First-principles data

We ran r2SCAN+U shifted to the HSE06 gap on triclinic GaIn2MnO6 [P1] and found that its refractive index at 589 nm (at 64° from b) is 2.05, its refractive index at 589 nm (at 6° from c) is 2.18 and its refractive index at 589 nm (at 23° from a) is 2.23.
When tetragonal Ba5Bi2OSe [P4/mmm] is calculated with r2SCAN+rVV10 shifted to the HSE06 gap, the refractive index at 589 nm (across c) is 3.20 and the refractive index at 589 nm (along c) is 3.57.
When C12H16ClN [P21] is calculated with r2SCAN+rVV10 shifted to the HSE06 gap, the refractive index at 589 nm (along b) is 1.60, the refractive index at 589 nm (at 48° from a) is 1.65 and the refractive index at 589 nm (at 31° from c) is 1.81.
We ran r2SCAN shifted to the HSE06 gap with spin–orbit coupling on rhombohedral INaPbS [R3m] and found that its refractive index at 589 nm (across c) is 2.87 and its refractive index at 589 nm (along c) is 2.73.
We ran r2SCAN+rVV10 shifted to the HSE06 gap on orthorhombic As2CsSe3 [Pnma] and found that its refractive index at 589 nm (along a) is 3.49, its refractive index at 589 nm (along b) is 3.15 and its refractive index at 589 nm (along c) is 3.35.
We ran r2SCAN shifted to the HSE06 gap on monoclinic CaF8Tl2 [C2/m] and found that its refractive index at 589 nm (at 35° from c) is 1.56, its refractive index at 589 nm (along b) is 1.57 and its refractive index at 589 nm (at 21° from a) is 1.62.
When monoclinic Na2ScSe4Tb [P2/m] is calculated with r2SCAN shifted to the HSE06 gap, the refractive index at 589 nm (perpendicular to the ab plane) is 2.45, the refractive index at 589 nm (along b) is 2.70 and the refractive index at 589 nm (along a) is 2.71.
When rhombohedral CeLi4Pu3S8 [R-3m] is calculated with r2SCAN shifted to the HSE06 gap, the refractive index at 589 nm (across c) is 2.68 and the refractive index at 589 nm (along c) is 2.23.
We ran r2SCAN shifted to the HSE06 gap on orthorhombic AsCdNaO4 [Pnma] and found that its refractive index at 589 nm (along a) is 1.76, its refractive index at 589 nm (along b) is 1.75 and its refractive index at 589 nm (along c) is 1.77.
When monoclinic FrHS3 [P2_1] is calculated with r2SCAN+rVV10 shifted to the HSE06 gap, the refractive index at 589 nm (at 6° from c) is 1.95, the refractive index at 589 nm (along b) is 2.04 and the refractive index at 589 nm (nearly perpendicular to the bc plane) is 2.12.
When monoclinic AgHfLiSe3 [P2_1/m] is calculated with r2SCAN shifted to the HSE06 gap, the refractive index at 589 nm (at 37° from a) is 3.06, the refractive index at 589 nm (at 48° from c) is 3.19 and the refractive index at 589 nm (along b) is 4.02.
When monoclinic Cl6KMo [Cm] is calculated with r2SCAN+U+rVV10 shifted to the HSE06 gap, the refractive index at 589 nm (at 33° from b) is 2.65, the refractive index at 589 nm (at 33° from c) is 2.68 and the refractive index at 589 nm (at 38° from a) is 3.37.
We ran r2SCAN shifted to the HSE06 gap on rhombohedral Cd2DyO6Sb [R3] and found that its refractive index at 589 nm (across c) is 2.03 and its refractive index at 589 nm (along c) is 1.98.
When monoclinic I3Y2 [C2/m] is calculated with r2SCAN+rVV10 shifted to the HSE06 gap, the refractive index at 589 nm (nearly perpendicular to the ab plane) is 2.26, the refractive index at 589 nm (at 6° from a) is 2.31 and the refractive index at 589 nm (along b) is 4.56.
We ran r2SCAN+U+rVV10 shifted to the HSE06 gap on monoclinic Cl8KSn2Ti [P2/m] and found that its refractive index at 589 nm (along b) is 2.02, its refractive index at 589 nm (along a) is 2.05 and its refractive index at 589 nm (along c) is 2.08.
We ran r2SCAN+rVV10 shifted to the HSE06 gap on C8H24Cl2N4 [P21/c] and found that its refractive index at 589 nm (along b) is 1.60, its refractive index at 589 nm (nearly perpendicular to the bc plane) is 1.60 and its refractive index at 589 nm (at 5° from c) is 1.62.
When Mg2AsI [R-3m] is calculated with r2SCAN+rVV10 shifted to the HSE06 gap, the refractive index at 589 nm (across c) is 2.94 and the refractive index at 589 nm (along c) is 2.92.
Measurements on As2SSe2 (amorphous) find a refractive index of 2.7 (at 1550 nm). We ran r2SCAN+rVV10 shifted to the HSE06 gap on rhombohedral As2SSe2 [R-3m] and found that its refractive index at 589 nm (across c) is 7.14 and its refractive index at 589 nm (along c) is 5.60.
We ran r2SCAN shifted to the HSE06 gap with spin–orbit coupling on Bi3ScS6 [P21/m] and found that its refractive index at 589 nm (along b) is 4.06, its refractive index at 589 nm (at 31° from a) is 4.16 and its refractive index at 589 nm (at 18° from c) is 4.29.
We ran r2SCAN+U shifted to the HSE06 gap on orthorhombic Ba4CaMo3O12 [Immm] and found that its refractive index at 589 nm (along a) is 2.70, its refractive index at 589 nm (along b) is 2.48 and its refractive index at 589 nm (along c) is 1.92.
When KTlTiO3 [C2/c] is calculated with r2SCAN shifted to the HSE06 gap, the refractive index at 589 nm (along a) is 2.05, the refractive index at 589 nm (along b) is 2.19 and the refractive index at 589 nm (perpendicular to the ab plane) is 2.22.
When monoclinic LaNb7O12 [P2_1/c] is calculated with r2SCAN shifted to the HSE06 gap, the refractive index at 589 nm (along b) is 3.30, the refractive index at 589 nm (at 24° from c) is 3.43 and the refractive index at 589 nm (at 38° from a) is 3.77.
When monoclinic C9H15N9OZn [Cc] is calculated with r2SCAN+rVV10 shifted to the HSE06 gap, the refractive index at 589 nm (at 28° from c) is 1.60, the refractive index at 589 nm (at 60° from a) is 1.67 and the refractive index at 589 nm (along b) is 1.69.
We ran r2SCAN+rVV10 shifted to the HSE06 gap on BaLaAsO [Pmc21] and found that its refractive index at 589 nm (along a) is 3.12, its refractive index at 589 nm (along b) is 2.95 and its refractive index at 589 nm (along c) is 3.59.